Simulation summary

When ordered TiS1.75Te0.25 (space group R3m) (on the lattice of Sn4S7Te) is calculated with DFT (PBEsol), the calculated E_gap is 0.23 eV.
We ran DFT (PBEsol) on LiNaNb2O6 (space group R3) and found that its calculated E_gap is 3.15 eV.
We ran r2SCAN meta-GGA on ordered Sc0.25Al0.75N (space group Cm) and found that its calculated E_gap is 4.36 eV.
When tetragonal HfO2 (+2% uniaxial strain along [001]) is calculated with DFT (PBE), the calculated E_gap is 4.67 eV. When unstrained HfO2 (monoclinic, P21/c) is measured, the band gap is 5.7 eV.